PBE0 gives NaClO4 (P-43m, #215) a calculated band gap of 8.01 eV.